Computed values

Within r²SCAN with semicore states, an O atom (bonded to 2 In and 1 Zn at 1.92 to 2.12 Å) in a-InGaZnO4 cooled at a rate of 270 × 10¹² K/s (defect-free, quenched sample 6) (remark: such values missed their lab check; a learned potential made the glass) is found to have a quadrupole coupling C_Q of ¹⁷O of 3.12 MHz.